DFT results

With PBEsol, we obtain for the point defect Ge_Pd in delta-Pd2Al3 (3.57% Ge) a N(E) within ~0.4 eV of EF of 0.221 states/eV per atom.
With r²SCAN, we obtain for the neutral point defect In_As in monoclinic In3AlN3As (Pm, No. 6) (32-atom cell, from the pure elements) an energy of formation of -0.67 eV.
With LDA+U, we obtain for the point defect Ge_Fe in monoclinic Cs4Fe2O5 (C2/c, No. 15) (1 in 8) (remark: not the ground state) a total magnetic moment per cell of 34 μ_B and a max. atomic spin moment ms of 4.062 μ_B.
Calculations on the neutral point defect V_Nb in tetragonal ZrNbGa (P4/nmm, No. 129) (24-atom cell) with LDA yield a N(E) within ~0.4 eV of EF of 0.865 states/eV per atom.
Calculations on a sheet of KOsOBr4 (C2/m) (2 layers) with r²SCAN+rVV10 (remark: doubtful) yield a N(E) within ~0.2 eV of EF of 0.792 states/eV per atom, a spin polarization near the Fermi level of -5.94 % and a max. atomic spin moment ms of 0.059 μ_B.
Calculations on the point defect Ti_Hf in tetragonal HfNi2B2 (I4/mmm, No. 139) (1 in 5) with HSE06 yield a N(E) within ~0.4 eV of EF of 0.361 states/eV per atom.
With HSEsol, we obtain for HfPt2SSe5 (P3m1) a calculated largest eigenvalue gap in the neighborhood of the Fermi level of 0.481 eV and a calculated electronic gap between occupied and empty levels of 0.481 eV.
Calculations on the (100) surface of Ag8Ge (I4/mmm) (17.2 Å film) with PET-OMat-S (machine-learned potential) yield a surface energy per unit area of 0.83 J m⁻².
Calculations on the point defect In_Bi in tetragonal YAuBi2 (P4/mmm, No. 123) (1 in 16) with HSE06 (remark: doubtful: the cells may differ in a second way, such as a distortion that only some of them made, so their differences needn't come from the stated change) yield a substitutional energy of -0.18 eV.
Calculations on the point defect S_P (site 4 of 5) in monoclinic B6P5Sb (Cm, No. 8) (1 in 10) with r²SCAN+rVV10 yield a substitutional energy of 1.66 eV.
With DD-RSH-CAM, we obtain for B2PSb (R3m) a calculated largest eigenvalue gap in the neighborhood of the Fermi level of 0.980 eV and a calculated electronic gap between occupied and empty levels of 0.980 eV.
With HSE06, we obtain for a (1 0 0)-oriented tetragonal LaRhNP surface (P4/nmm, No. 129) (7.8 Å film) a N(E) within ~0.2 eV of EF of 0.315 states/eV per atom.
With HSEsol, we obtain for a (1 0 0)-oriented tetragonal CaRuBN surface (P4/nmm, No. 129) (3.6 Å film) a work function of 2.87 eV.
Calculations on monoclinic Ag2CdSiS3Se (Cm, No. 8) with r²SCAN yield an a-axis lattice constant of 8.005 Å, a cell length b of 7.876 Å and a cell length c of 7.054 Å.
With r²SCAN+rVV10+SOC, we obtain for N substituting for B in Pt3B2 (R-3c) (1 in 16) a substitutional energy of 3.96 eV.
Calculations on tetragonal Heusler FeRh2Sn with PBEsol+SOC yield a N(E) within ~0.2 eV of EF of 0.819 states/eV per atom, a max. atomic spin moment ms of 3.070 μ_B and a maximum absolute local orbital moment of 0.097 μ_B.